1. Ta$_{2}$VCN$_{2}$ (P3m1): GGA-PBEsol bulk resistivity × MFP, basal plane 8.897 10⁻¹⁶ Ω m², ν (Hill average) 0.233, aggregate compressional wave velocity V$_{P}$ 7.081 km s⁻¹, transverse wave speed c$_{T}$ in a polycrystalline solid 4.178 km s⁻¹, Debye characteristic temperature from elastic data 636.8 K
2. L12 Pt$_{3}$Sn, under biaxial strain of +2% in the (001) plane, other dimensions fixed: r²SCAN bulk resistivity × MFP, basal plane 41.26 10⁻¹⁶ Ω m², product of resistivity and electron mean free path along the c direction 28.53 10⁻¹⁶ Ω m², elastic strain energy 18.23 meV/atom, mean biaxial stress (tension positive) 8.430 GPa